Simulation summary

According to DFT-PBEsol, cubic ScWF6 in #225 has an average DOS within approximately ±0.4 eV of the Fermi level of 0.902 states/eV per atom.